Computed values

1. Cs2PbHgCl6 (Fm-3m), -3.6% uniaxial strain along [111], other dimensions held: PBEsol m_h* (harmonic average over directions) 0.424 mₑ, total energy per atom referenced to zero strain 6.232 meV atom⁻¹, uniaxial stress (tension positive) -1.536 GPa
2. CaMg₅Se₆ (C2/m), (100) plane strained biaxially by +0.8%: WC m_h* (harmonic average over directions) 0.374 mₑ, total energy per atom referenced to zero strain 1.086 meV atom⁻¹, average in-plane normal stress (+ tensile, − compressive) 0.992 GPa
3. ClHOSr (P6₃mc), (11-20) plane strained biaxially by +0.75%: r2SCAN (remark: doubtful) m_h* (harmonic average over directions) 4.157 mₑ
4. O₃SnZr (Amm2), (010) plane strained biaxially by +1%, remaining dimensions unchanged: r2SCAN m_h* (harmonic average over directions) 0.600 mₑ, total energy per atom referenced to zero strain 1.972 meV atom⁻¹, average in-plane normal stress (+ tensile, − compressive) 2.513 GPa
5. Li2HgSiSSe3 (Cm): r2SCAN-L (remark: doubtful) m_h* (harmonic average over directions) 1.150 mₑ
6. Ba6HfTi3O14 (Amm2), on the lattice of Ba6HfZr3O14: r2SCAN (remark: doubtful) m_h* (harmonic average over directions) 5.090 mₑ
7. CdS₆Zn₅ (R3), uniaxial strain ∥ [11-20]: +4.5%: WC m_h* (harmonic average over directions) 0.427 mₑ
8. SnTeS4 (P2/m), +4.5% shear strain between [100] and [010]: N12 (remark: doubtful) m_h* (harmonic average over directions) 0.767 mₑ
9. MgPb₃S₄ (C2/m), (001) plane strained biaxially by +1%: r2SCAN m_h* (harmonic average over directions) 0.254 mₑ, total energy per atom referenced to zero strain 1.475 meV atom⁻¹, average in-plane normal stress (+ tensile, − compressive) 1.001 GPa
10. Li3BrI2 (Imm2): r2SCAN (remark: doubtful) m_h* (harmonic average over directions) 1.200 mₑ
11. MgPb5Se2Te4 (P3m1): GAM m_h* (harmonic average over directions) 0.532 mₑ, C11 31.44 GPa, C12 34.59 GPa, C13 12.28 GPa, C33 21.65 GPa
12. ordered Ta₁.₅Nb₀.₅O₅ (Cm), (001) plane strained biaxially by +1.6%, remaining dimensions unchanged: vdW-DF-cx (remark: doubtful) m_h* (harmonic average over directions) 2.229 mₑ
13. AuLuO₂ (R-3m): LDA m_h* (harmonic average over directions) 0.425 mₑ
14. CH₄N₂O (P-42₁m), at 3 GPa: PBEsol+D3(BJ) m_h* (harmonic average over directions) 4.783 mₑ
15. InYAl2N4 (P3m1): PBEsol m_h* (harmonic average over directions) 0.477 mₑ, C11 233.5 GPa, C12 94.66 GPa, C13 107.8 GPa, C33 258.8 GPa
16. C6H2B2Cl2S4 (P-1): PBEsol+D3(BJ) m_h* (harmonic average over directions) 1.212 mₑ